Rh on Hf's site in HfZrO4 (Pc) (polar orthorhombic phase, Hf and Zr in alternate (001) planes, charge +1, spin 1, about C1 symmetry, nucleus: Zr with 7 O at 2.06 to 2.28 Å, 3.64 Å from the atom with the most spin) was studied in HSE06 (remark: hardly checked against measurements for such a metal; the isotropic part is numerically unsure by about 3 MHz; the isotropic part lacks core polarization), where its ⁹¹Zr Fermi contact term A_iso equals -4.87 MHz.